DFT results

When Ru(10-11)/CaCl2(010) is calculated with r2SCAN+rVV10, the shortest nearest-neighbor distance across the interface is 2.46 Å and the interface dipole potential is -0.13 eV.
We ran r2SCAN+rVV10 on a Hf(0001)/Si-terminated FeSi-type CoSi(111) stack and found that its interlayer distance at the interface is 1.58 Å.
We ran r2SCAN+rVV10 on Ag3AsS3(11-20)/KErS2(0001) and found that its ideal work of separation is 0.58 J/m2, its shortest nearest-neighbor distance across the interface is 2.52 Å and its interface dipole potential is 2.47 eV.
We ran a dielectric-dependent hybrid with spin–orbit coupling on a β-Al0.75In0.5Ga0.75O3/β-(In0.125Ga0.875)2O3 heterostructure, pseudomorphic on β-Ga2O3(001) (remark: this method failed a lab check: barrier for holes) and found that its ΔEv (first layer relative to the second layer) is 0.102 eV.
When GaN(0001) contacted by AuGa2 is calculated with r2SCAN with HSE06 band edges (remark: this method failed its lab check), the ΦBn is 1.07 eV and the ΦBp is 2.08 eV.
When a Hf0.9Nb0.1O2.05/4H-SiC gate stack is calculated with r2SCAN with hybrid band edges (remark: a learned potential made the glass; this method failed a lab check: barrier for electrons), the ΔEc (insulator relative to the semiconductor) is 0.755 eV.
When AlGaN2(000-1) contacted by PtSn is calculated with r2SCAN, the interfacial energy γ is 2.24 J/m2.
We ran HSE06 with spin–orbit coupling on In0.6875Al0.3125As/In0.8125Ga0.1875As0.8125P0.1875 on In0.6875Ga0.3125As(001) and found that its ΔEc (second layer relative to the first layer) is -0.304 eV, its ΔEv (first layer relative to the second layer) is -0.085 eV, its calculated bandgap of the first layer is 0.982 eV and its calculated bandgap of the second layer is 0.593 eV.
We ran dielectric-dependent PBE0 on a B0.9Sc0.1O1.5/GaN gate stack (remark: a learned potential made the glass) and found that its calculated band gap of the dielectric is 9.900 eV.
We ran r2SCAN+rVV10 with HSE06 band edges on the Ir(100)/ML GaS contact (remark: the sheet didn't stay whole; this method failed a lab check: a barrier's change between two contacts, against spectra) and found that its ΦBn is 1.171 eV and its ΦBp is 2.103 eV.
When crystalline Tc3Zr deposited on ZrO2, interfacial oxygen 7 nm⁻² is calculated with r2SCAN (remark: a learned potential made the glass), the metal work function after separation from the dielectric is 4.472 eV and the work of separation W_sep without relaxation is 3.279 J/m2.
We ran r2SCAN+rVV10 with HSE06 band edges on Fm-3m ErSb(100) on F-43m SiC(100) (remark: this method failed a lab check: a barrier's change between two metals on one substrate; 4f levels left out) and found that its ΦBn is 0.33 eV and its ΦBp is 1.89 eV.